| compound | symmetry | system | functional | remark | isotropic hyperfine constant a_iso of ¹³⁹La [MHz] | b(¹³⁹La) (A∥ = a_iso + 2b) [MHz] |
|---|---|---|---|---|---|---|
| hexagonal La2O3 | P-3m1 | defect pair of a missing O atom and a missing O atom, charge -2, spin 1, on the O site with 6 La at a mean 2.73 Å and the O site with 4 La at a mean 2.39 Å, about Cs symmetry, nucleus: La with 5 O at 2.35 to 2.88 Å, 3.81 Å from the atom with the most spin, mean of 2 alike | HSE06 | hardly checked against measurements for such a metal; the orbital term is left out, and may be large; the isotropic part lacks core polarization | -4.54 | 8.31 |